Computed values

According to LMBJ, CO2-III (space group Cmce) (at 2 GPa) has a directional harmonic mean hole mass ⟨1/mh*⟩⁻¹ of 3.443 m0.